(0001)-cut slab of B4 (wurtzite, P63mc) AlN with 7 cationic layers and vacuum on both sides, 2×2 cell, with 3 × (OH⁻ added on the positive face and H⁺ added on the negative face), doped with 1 Ga for Al per 33 Å² cell, dopants in the outermost cation layer at the polarization's negative face
functional: r2SCAN+rVV10
remark: this method missed its lab check
segregation energy of gallium relative to the middle of the film, negative if favourable: -0.051 eV per Ga

vacuum-separated Hf0.5Zr0.5O2 (100) slab containing 6 cation planes and constructed from the non-centrosymmetric orthorhombic structure (space group Pca2_1), polar axis c, Hf and Zr in alternate planes, 1×2 cell, bare, doped with 2 Ga for Hf and 1 O vacancy per 51 Å² cell, dopants in the second cation layer at the face with the lower vacuum level before doping
functional: r2SCAN+rVV10
remark: this method missed its lab check; the doped film is only metastable; the doped film is only metastable with the dopants in the middle
segregation energy of gallium relative to the middle of the film, negative if favourable: -0.565 eV per Ga